Calculated properties

## Cs2GeSe4 (#12)
r2SCAN+rVV10 results
phonon free energy F_ph(50 K): 19 meV per atom
phonon free energy F_ph(100 K): 11 meV per atom
phonon free energy F_ph(200 K): -21 meV per atom
phonon free energy F_ph(298 K): -64 meV per atom
phonon free energy F_ph(600 K): -239 meV per atom
phonon free energy F_ph(1000 K): -531 meV per atom